Simulation summary

Formula & System & Method & Remark & Mean length of the bonds involved in the stretch [Å] \\
\hline
alpha-cristobalite SiO2 (101) surface carrying 4.9 × 10¹⁴ single silanols/cm² & band of the symmetric C-H stretch of CH2 bonded to C and Zn (one mode per cell) at the reacting site after the step O-SiMe3* + ZnEt2 → O-ZnEt* + SiMe3Et (earlier: SiMe3(NMe2) binds at O-H and loses NMe2 as HNMe2), cell area 1.6 nm² & rev-vdW-DF2 & the product may have lower forms & 1.107 \\